Computed values

1. TiNb3B4 in Cm, No. 8: PET-OMat-S (machine-learned potential) formation energy -0.80 eV per atom